First-principles data

- AlB2-type ZrB2 in P6/mmm, +2% uniaxial strain along [0001], other dimensions held: SevenNet-l3i5 (machine-learned potential) strain energy per atom 5.349 meV atom⁻¹, stress along the uniaxial loading direction (positive for tension) 8.093 GPa
- Ti5ZrS8 in Cmmm, uniaxial strain ε = +3% along [001]: DFT (PBEsol) (remark: doubtful) strain energy per atom 6.253 meV atom⁻¹
- Y3La5Sb8 in R-3m, +1.5% equibiaxial strain in (0001): r2SCAN meta-GGA strain energy per atom 4.242 meV atom⁻¹, avg. in-plane stress (+ = tension) 1.370 GPa
- AgLuO2 in P6_3/mmc, +1.12% shear, axes [0001] and [1-100]: DFT (PBEsol) strain energy per atom 0.060 meV atom⁻¹, tangential stress 0.113 GPa
- Sn3SeTe2 in I4/mmm, +1.5% strain along the [001] axis, no transverse cell relaxation: PET-MAD-S 1.6 (machine-learned potential) strain energy per atom 2.153 meV atom⁻¹, stress along the uniaxial loading direction (positive for tension) 1.445 GPa
- C4H5NO4Se in P-1, uniaxial strain ε = +1.6% along [010]: r2SCAN+D3(BJ) (remark: doubtful: a label or description may not fit the structure that was computed) strain energy per atom 0.061 meV atom⁻¹, stress along the uniaxial loading direction (positive for tension) 0.113 GPa
- Co2RuMgC in P4/mmm, -1.5% equibiaxial strain in (001): r2SCAN meta-GGA (remark: doubtful) strain energy per atom 7.071 meV atom⁻¹, avg. in-plane stress (+ = tension) -6.757 GPa
- RhV4Nb in F-43m, uniaxial strain ε = +1.5% along [001]: PET-MAD-S 1.6 (machine-learned potential) strain energy per atom 0.935 meV atom⁻¹, stress along the uniaxial loading direction (positive for tension) 1.490 GPa
- Ni2CoFeMn2 in P3m1, +1.5% shear, axes [11-20] and [1-100]: MEAM (force field) strain energy per atom 0.503 meV atom⁻¹, tangential stress 0.918 GPa
- AlAgS2 in P3m1, +1.5% shear, axes [1-100] and [0001]: r2SCAN meta-GGA strain energy per atom 0.279 meV atom⁻¹, tangential stress 0.339 GPa
- Tl3ZnAsSe4 in P1, -1% equibiaxial strain in (001): DFT (PBEsol) strain energy per atom 1.003 meV atom⁻¹, avg. in-plane stress (+ = tension) -0.539 GPa
- Pb2Ca2KRb3 in Pm, +1% equibiaxial strain in (100): r2SCAN meta-GGA strain energy per atom 0.410 meV atom⁻¹, avg. in-plane stress (+ = tension) 0.141 GPa
- In3GaAs2Sb2 in Pmm2, +1.5% biaxial strain in the (001) plane: PET-OMat-S (machine-learned potential) strain energy per atom 2.591 meV atom⁻¹, avg. in-plane stress (+ = tension) 0.871 GPa
- CrSi2 in Fddd, +2.25% shear strain between [010] and [100]: DFT (PBEsol) strain energy per atom 3.187 meV atom⁻¹, tangential stress 3.923 GPa
- Sn2Ge2SeTe3 in Pm, +1.6% strain along the [010] axis, no transverse cell relaxation: r2SCAN+rVV10 strain energy per atom 1.454 meV atom⁻¹, stress along the uniaxial loading direction (positive for tension) 1.079 GPa
- Pt3SnS8 in C2/m, +2.4% biaxial (100) strain at constant perpendicular cell length: r2SCAN+rVV10 strain energy per atom 16.02 meV atom⁻¹, avg. in-plane stress (+ = tension) 5.214 GPa